## polar orthorhombic (Pca21) Hf0.5Zr0.5O2 with Al on 6.25% of the cation sites and P on 6.25% of the cation sites, stress-free, one quasi-random Hf14Zr14Al2P2O64 cell, single domain, axis 1 the long one and 3 along the polarization as counted from fluorite
r2SCAN+rVV10 results
remark: not checked against measurements
piezoelectric constant e31: -1.60 C/m²
piezoelectric constant e32: -1.48 C/m²
piezoelectric constant e15: -0.21 C/m²
piezoelectric constant e24: 0.68 C/m²

## BiSbTe3 in P2/m, chlorine in an interstitial position (Cl_i), alloy with ordered site occupancies
DD-RSH-CAM results
remark: a lower state may be missing; this method missed its lab check
highest stable charge: 1 e
lowest stable charge: -1 e

## intermediate in the gas-phase ligand-exchange reaction WO2Cl2 + BBr3 → WO2BrCl + BBr2Cl, singlet, with both the reactant and the product bonds
ωB97X-D3(BJ) results
W-Cl distance (bond that the reaction breaks): 2.57 Å
W-Cl Mayer bond order (bond that the reaction breaks): 0.47
B-Br distance (bond that the reaction breaks): 2.13 Å
B-Br Mayer bond order (bond that the reaction breaks): 0.77
W-Br distance (bond that the reaction forms): 2.57 Å
W-Br Mayer bond order (bond that the reaction forms): 0.66

## the aqueous cleavage of the Si-O bond of SiH(GeH3)2-OH (a cluster model of SiGe) by H3PO4, 3 further explicit waters, etchant at 1 mol/L, an alternative to the lowest path found, associative path
ωB97M-V/C-PCM//B3LYP-D4 results
remark: this method missed its lab check; rough, as a constrained structure stands in for a saddle
Gibbs energy barrier at 25 °C (largest rise from the reactants or any minimum reached first): 69.0 kJ/mol

## reaction 6 Cu(s) + O3(g) → 3 Cu2O(s)
optB88-vdW//rev-vdW-DF2 results
remark: not checked against measurements
electronic reaction energy: -6.18 eV
reaction free energy with each gas at 1 bar (200 °C): -5.42 eV
reaction free energy with each gas at 1 bar (300 °C): -5.28 eV
reaction free energy with each gas at 1 bar (400 °C): -5.13 eV

## wurtzite GaN in P63mc, B on Ga's site next to Sc on Ga's site, charge 0, Cs symmetry, local vibrational mode: the 4th highest of 6, in a phonon gap
DFT (r2SCAN) results
remark: its lab check passed, but had no case like this
isotope shift of the harmonic wavenumber (¹⁰B in place of ¹¹B at the defect's B): 4.3 cm-1

## bare C54-TiSi2(001), Cl atom (in CH3AlCl2; bonded to Al, and to Ti of the surface; one of 2 alike) of reacted AlMeCl2 (inserted into a surface bond), coverage 0.64 per nm²
RPBE ΔSCF on r2SCAN+rVV10 geometries results
remark: its lab check passed, but had no case like this; the thin slab distorts; the surface is metastable, as it has a lower form; other products may be lower
core-level Cl 2p3/2 binding energy (from the Fermi level, calibrated to one measured line): 199.17 eV

## rutile TiO2–ZrO2 with (101) superlattice ordering, layer thicknesses of 3 and 1 cation planes, stress-free P21/c structure, axes labeled as in ideal rutile
r2SCAN+rVV10 results
remark: this method missed its lab check; the rutile cell can't hold a distortion that may lower it; undoped rutile TiO2 comes out much too soft
soft-mode frequency along a: 54 cm-1
soft-mode frequency along b: 54 cm-1
soft-mode frequency along c: 54 cm-1
soft-mode share of the ionic permittivity along a: 0.26
soft-mode share of the ionic permittivity along b: 0.35
soft-mode share of the ionic permittivity along c: 0.51

## O vacancy near the interface of monoclinic ZrO2 with its (001) face on amorphous SiO2, 0.5 Å into monoclinic ZrO2 from interface 2, site bonded to 1 Si + 2 Zr
TASK results
remark: one site in one model; a metastable level in HSE06; a nearby site is lower; a lower state of another sort isn't counted; the same calculation in HSE06 missed its lab check
transition level above valence band of monoclinic ZrO2 (+2/+1): 4.33 eV

## cubic BAs in F-43m, Mn on B's site
DFT (r2SCAN) results
distance from the Mn atom to its nearest neighbour, As (charge +1): 2.29 Å
displacement of the Mn atom from the lattice site (charge +1): 0.03 Å
distance from the Mn atom to its nearest neighbour, As (charge 0): 2.29 Å
displacement of the Mn atom from the lattice site (charge 0): 0.01 Å
distance from the Mn atom to its nearest neighbour, As (charge -1): 2.27 Å
displacement of the Mn atom from the lattice site (charge -1): 0.06 Å

## SiH2CH3 on Si-terminated tetragonal WSi2(112) with 12.9 preadsorbed O atoms per nm², 1.24 nm² of surface per periodic cell
RPBE//rev-vdW-DF2 results
remark: the same calculation in rev-vdW-DF2 missed its lab check on clean surfaces; the surface itself rearranges; may include a further rebuilding of the surface
formation energy (against CH4(g), SiH4(g) and H2(g)): 0.75 eV

## reaction ScCp2Cl* → ScCp2* + Cl* on Al/Sc-terminated Al3Sc(111) precovered with 2.5 (Cp) per nm², 2.03 nm² of surface per periodic cell
rev-vdW-DF2 results
remark: this method missed its lab check on clean surfaces' barriers; an adsorbed state may be short-lived; the surface itself rearranges
activation barrier from the adsorbed reactant: 0.83 eV

## aqueous reaction of HF with Si(OH)3–NHSiH3 (a molecular model of silicon nitride) to cleave the Si–N linkage, extra explicit waters: 2, etchant: 1 M, mechanism: associative
ωB97M-V/C-PCM//B3LYP-D4 results
remark: this method missed its lab check; the change with temperature is unreliable; ωB97M-V's Si-N barriers are far below those from measured etch rates
log10 of the Eyring rate per bond in s⁻¹ (80 °C, 1 mol/L of etchant): 2.5

## TiN(111) with a complete O monolayer at the would-be N positions and 1/3 ML of H bound to O, C atom (bonded to 2 F, and to O and Ti of the surface) of intact adsorbed CF2, surface concentration Γ = 1.08 nm⁻²
r2SCAN+rVV10 results
remark: an idealized termination; at best metastable, as a reacted form is lower
bond length C-F: 1.37 Å
bond length C-O (to the surface): 1.38 Å
bond length C-Ti (to the surface): 2.12 Å
height above the adsorbate-free surface's top heavy atom: 1.0 Å

## β-Si3N4(0001) with 6.0 NH2/nm² and 6.0 NH/nm², band of the antisymmetric N-H stretch of weakly hydrogen-bonded NH2 bonded to Si (2 modes per cell) at the reacting site after the step Ru(dmbd)(CO)3 → Ru(dmbd)(CO)2* + CO (dmbd = 2,3-dimethylbutadiene), cell covering 1.5 square nanometres
r2SCAN+rVV10 results
remark: such values missed their lab check in r2SCAN+rVV10; the product may have lower forms
harmonic wavenumber of the band's lowest mode: 3604 cm-1
harmonic wavenumber of the band's highest mode: 3631 cm-1

## (110)-oriented AlAs surface, otherwise free of adsorbates, reaction Cl* + H* → HCl(g) (recombinative desorption) at two bonded surface atoms (Al-Cl and As-H), calculated in a cell of 1.36 square nanometers
HSE06-D3(BJ)//r2SCAN+rVV10 results
remark: not checked against measurements
reaction energy (to the separated products): 1.83 eV
reaction energy (to the adsorbed products, before desorption): 1.36 eV
desorption energy of the gaseous product: 0.47 eV

## InGaZnO4 (amorphous, 6.9 surface OH per nm²), F atom (in a molecule with no bond to the surface; bonded to Cl; accepting an H bond from O; one of 2 alike) of intact adsorbed ClF3, surface concentration Γ = 0.86 nm⁻²
r2SCAN ΔSCF on r2SCAN+rVV10 geometries results
remark: not checked against measurements; one small patch, and a learned potential made the glass; the surface is metastable, as it has a lower form; at best metastable, as a reacted form is lower; less sure, as electrons probably drifted into a level that the hole pulls down; a charge-transfer final state, so the main line may lie higher
core-level F 1s binding-energy shift (relative to F bonded to Cl in gaseous ClF3, a mean over 2 such atoms): -3.05 eV
final-state (screening) part of the F 1s shift (relative to F bonded to Cl in gaseous ClF3, a mean over 2 such atoms): -2.18 eV

## splitting of Ge(OH)3-OSiH3 (model cluster for the oxide of SiGe) at its Ge–O bond with HF2⁻ as the etchant in aqueous medium, extra explicit waters: 4, etchant: 1 M, mechanism: associative
B3LYP-D4/C-PCM results
remark: this method missed its lab check
Gibbs energy rise at 25 °C (between the two points that set ωB97M-V's barrier): 37.2 kJ/mol

## AlNb3 in Pm-3n, suspended (110)-oriented film, 1.01 nm in thickness,, 11 atomic layers thick, Nb surface and Al subsurface layers 0.92 Å apart on each side before relaxation, [001] transport at 300 K, resolved by projection onto atom-centered spheres
DFT (r2SCAN) results
remark: magnetic here, unlike the bulk, perhaps spuriously; functionals differ widely on its moments; another spin state competes
share of the ballistic conductance (layer 1 from the top, Nb): 14.6 %
share of the ballistic conductance (layer 2 from the top, Al): 0.8 %
share of the ballistic conductance (layer 3 from the top, Nb): 11.8 %
share of the ballistic conductance (layer 4 from the top, Nb): 10.1 %
share of the ballistic conductance (layer 5 from the top, Nb): 12.4 %
share of the ballistic conductance (layer 6 from the top, Al): 0.5 %

## the gas-phase protolysis MoCl4 + HBr → MoBrCl3 + HCl
PW6B95-D3(BJ)//ωB97X-D3(BJ) results
remark: the same calculation in ωB97M-V missed its lab check on transition metals' reaction enthalpies
reaction enthalpy at 298 K: -8.4 kJ/mol

## interstitial O near the interface of amorphous HfO2 on amorphous In3GaZn2O8, 0.5 Å into the amorphous In3GaZn2O8 from interface 2, bonded to 1 Hf + 1 O + 2 Zn at charge 0, bonded to 2 Hf + 1 Zn at charge -2
hybrid DFT (HSE06) results
remark: one site in one model; a metastable level; the glass itself may hold the carrier; includes a wider rearrangement of the stack; the defect moves or rebonds away from this site; this method missed its lab check; includes rebonding
mass-weighted displacement ΔQ between the charge states (0/-1): 25.4 amu^½ Å

## the gas-phase abstraction Hf(CH3O)4 + OH → Hf(CH3O)3(HCHO) + H2O
ωB97M-V//ωB97X-D3(BJ) results
remark: this method missed its lab check on transition metals' reaction enthalpies
reaction enthalpy at 298 K: -97.4 kJ/mol
Gibbs energy of reaction at 100 °C and 1 bar: -113.5 kJ/mol
Gibbs energy of reaction at 200 °C and 1 bar: -118.2 kJ/mol
Gibbs energy of reaction at 300 °C and 1 bar: -123.0 kJ/mol
Gibbs energy of reaction at 400 °C and 1 bar: -127.9 kJ/mol

## Zn on Sn's site beside a vacancy of S in free-standing monolayer 1T-SnS2
r2SCAN+rVV10 results
remark: the same atoms are lower as another defect; an unsure charge correction; such values missed their lab check
transition level above valence band (+2/0): 0.18 eV
transition level below conduction band (+2/0): 1.78 eV
transition level relative to the vacuum level (+2/0): -6.94 eV

## TiB2 in P6/mmm, carbon in an interstitial position (C_i), additional low-energy C_i geometry, neighbours B ×2 and Ti ×3, nearest pristine-lattice B site at 1.61 Å
DFT (r2SCAN) results
remark: not checked against measurements
relative energy (above r2SCAN's most stable site, which has C next to 2 B, host B displaced off the lattice sites; without zero-point energy): 0.14 eV

## CH3O adsorbed on Rh(211) precovered with 1.7 (EtCp) per nm², 1.78 nm² cell
optB88-vdW//rev-vdW-DF2 results
remark: the same calculation in rev-vdW-DF2 missed its lab check on clean surfaces
formation energy (against CH4(g), H2O(g) and H2(g)): 0.30 eV

## crystalline SeOF2, molecular crystal, space group Pca21, 4 formula units per primitive cell
rev-vdW-DF2 results
remark: the crystal's bond lengths may be wrong, to judge by measurements
mean Se-O bond length: 1.645 Å
mean Se-F bond length: 1.783 Å
shortest intermolecular Se-O contact: 2.59 Å
shortest intermolecular Se-F contact: 2.89 Å
shortest intermolecular F-F contact: 2.85 Å

## interstitial H near the Si(001)/Si3N4 interface, position 0.4 Å into a-Si3N4 from interface 1, 1 N nearest neighbours at charge +1, 1 Si nearest neighbours at charge -1, EF at the top of the Si valence band, chemical potential set by H2 molecules
DFT (r2SCAN) results
remark: one site in one model; its depth differs with its charge; not checked against measurements
formation energy (charge +1): -0.06 eV

## interfacial N dangling bond backed by two Si and one Ga, with F added, in Si3N4 on the polar faces of Al0.25Ga0.75N, 1.1 Å into amorphous Si3N4 from interface 1 (metal-polar Al0.25Ga0.75N(0001)/Si3N4)
hybrid DFT (HSE06) results
remark: one site in one model
net spin moment (charge state +1): 1 μB
length of the F atom's shortest bond, to N (charge state +1): 1.454 Å
intrinsic atomic orbital (IAO) charge of the F atom (charge state +1): -0.23 e
largest Hirshfeld spin of one atom, on N (charge state +1): 0.63 μB

## hydroxylated MgO(111) surface with 13.1 bridging OH groups per nm², intact adsorbed CF2, surface concentration Γ = 1.09 nm⁻²
r2SCAN on r2SCAN+rVV10 geometries results
remark: at best metastable, as a reacted form is lower
shift of the vacuum level by the adsorbate (relative to the adsorbate-free surface): 1.99 eV

## Pt substituted at the Ni position in non-crystalline Ni50Ta50, unweighted average over sites
PBEsol on r2SCAN geometries results
remark: not checked against measurements; a learned potential made the glass; only 2 sites gave a value
substitution energy (against bulk Pt and bulk Ni): -0.53 eV

## parallel bilayer of CdI2-type ZnI2 with its upper layer shifted 1/6 of the cell's long diagonal from AbC CaB stacking, stacking letters run upward from the bottom, anion sites capitalized, AbC AbC falls at 1/3
r2SCAN+rVV10 results
remark: not checked against measurements
energy relative to AbC AbC stacking: 40.19 meV per unit cell
interlayer spacing between the facing atomic planes: 3.921 Å

## (001) face of silicon (2×1 structure, rest of the surface covered with H), band of the Si-Cl stretch of Cl bonded to Si (one mode per cell) at the reacting site before the step Cl* + H* → HCl(g) (with one atom from each of two neighbouring top atoms that aren't dimerised (SiH-Cl and GeH-H); each site atom also has an outer H), cell covering 2.4 square nanometres
rev-vdW-DF2 results
harmonic wavenumber: 508 cm-1